First-principles data

We ran DFT (LDA) on CsRbO$_{6}$Cl$_{2}$ (R3m) and found that its hole conductivity effective mass (directional harmonic mean) is 4.139 m_e. When a (11$\bar{2}$0)-oriented slab of MgAl$_{2}$Si$_{2}$ (about 8 Å thick (on the ordered crystal's own axes), with Tl for the outermost Al) is calculated with DFT-HSE06, the calculated VBM–CBM gap is 0.00 eV. When a neutral H interstitial (H$_{i}$) in face-centered cubic Zr (27-atom cell, from the pure elements) is calculated with DFT-PBEsol, the formation enthalpy is -0.76 eV. When ZrNbF$_{6}$ (Fm$\bar{3}$m) is calculated with DFT-r2SCAN (remark: doubtful), the electronic DOS in a window of about ±0.4 eV centered on the Fermi energy is 0.833 states/eV per atom. Measurements on InAs (F-43m) find a surface energy of 0.43 J/m² (single crystal, (110) face, indentation). When the (11-20) surface of wurtzite InAs (P63mc) (8.6 Å film) is calculated with DFT-PBEsol, the surface energy γ is 0.47 J m-2. When A15 Nb$_{3}$Al (Pm$\bar{3}$n) is calculated with DFT-PBE, the V/N is 17.5 A^3/atom. We ran DFT-r2SCAN on ordered In$_{0.5}$Ga$_{0.5}$Se (P4/mmm) and found that its unit cell dimension a is 4.025 angstrom and its c is 5.688 angstrom. We ran DFT-PBE on MgZnCd2F8 (Immm) (remark: doubtful: it includes the strain energy of another functional's geometry) and found that its mixing enthalpy with respect to Cmmm MgCdF$_{4}$ and Cmmm ZnCdF$_{4}$ is 0.743 meV atom⁻¹. We ran DFT-PBE on a Ga-for-Si substitution (Ga$_{Si}$) (site 2 of 2) in Ge$_{5}$Si (R3) (1 in 4) and found that its unit cell dimension a is 6.965 angstrom, its c is 20.04 angstrom, its average nearest-neighbor distance at the 4-coordinate dopant site is 2.478 angstrom and its relative change in volume per atom is 0.536 %. We ran rev-vdW-DF2 on a two-dimensional crystal of GeBiSbTe4 (R3m) (layer count 1) (remark: doubtful) and found that its conduction band minimum below the vacuum level is 4.38 eV. We ran rev-vdW-DF2 on a Br-for-Te substitution (Br$_{Te}$) (next to 6 Ge) in Sc$_{2}$Ge$_{2}$Te$_{5}$ (P$\bar{3}$m1) (1 in 20) and found that its unit cell dimension a is 4.166 angstrom, its c is 17.10 angstrom, its average nearest-neighbor distance at the 6-coordinate dopant site is 3.031 angstrom and its relative change in volume per atom is 0.081 %. We ran rev-vdW-DF2 on HfTiN2Cl2 (P21/m) and found that its V/N is 18.0 A^3/atom. When hcp Ag (P6$_{3}$/mmc) is calculated with DFT (LDA), the electronic DOS in a window of about ±0.2 eV centered on the Fermi energy is 0.279 states/eV per atom and the average band velocity magnitude at E$_{F}$ is 13.40 10⁵ m/s. We ran r²SCAN+D3(BJ) on a nanosheet of ordered SnSe$_{1.25}$S$_{0.75}$ (Cm) (3 layers) (remark: doubtful) and found that its hole conductivity effective mass (directional harmonic mean) is 0.426 m_e. In experiments on WTe2 (1T'), the band gap is 0.06 eV (monolayer, film, epitaxial, approximate, spin-orbit gap, STS and ARPES). When a nanosheet of 2H-WTe$_{2}$ (3 layers) is calculated with DFT-r2SCAN, the calculated VBM–CBM gap is 1.04 eV. We ran rev-vdW-DF2 on CsSrBr2Cl (Pm) and found that its incompressibility is 20 GPa. We ran DFT-PBEsol on a B-for-Si substitution (B$_{Si}$) (site 1 of 2) in ordered Ge$_{0.25}$Si$_{0.75}$O$_{2}$ (Cmmm) (1 in 12) and found that its unit cell dimension a is 6.018 angstrom, its lattice parameter b is 6.079 angstrom, its c is 5.446 angstrom, its average nearest-neighbor distance at the 6-coordinate dopant site is 1.934 angstrom and its relative change in volume per atom is 0.756 %. We ran rev-vdW-DF2 on a nanosheet of PbSb$_{2}$Te$_{4}$ (R$\bar{3}$m) (1 layer) and found that its conduction band minimum below the vacuum level is 4.51 eV. We ran DFT-PBE on the Ge$_{3}$C (11$\bar{2}$0) surface (P3m1) (3.6 Å film) and found that its work function is 4.27 eV. We ran SevenNet-l3i5 (machine-learned potential) on Sc substituting for Ca in CaCH2O3Cl (C2/m) (1 in 4) and found that its ΔE$_{sub}$ is 0.36 eV. Measurements on Pd (fcc, Fm-3m) find a mean surface energy of 2.1 J/m². When the fcc Pd (111) surface (11.2 Å film) is calculated with PET-OMAD-S (machine-learned potential), the surface energy γ is 1.55 J m-2. We ran DFT (LDA) on the ordered Zr$_{0.5}$Ti$_{0.5}$Si (010) surface (Pmc2$_{1}$) (15.4 Å film) and found that its work function is 3.99 eV. When Zr substituting for Ti in TiGeSi (Fdd2) (12.5% Zr) is calculated with r²SCAN+D3(BJ), the electronic DOS in a window of about ±0.4 eV centered on the Fermi energy is 0.327 states/eV per atom. When the antifluorite Mg$_{2}$Si (111) surface (18.3 Å film) is calculated with MACE-MPA-0 (machine-learned potential), the surface energy γ is 0.65 J m-2.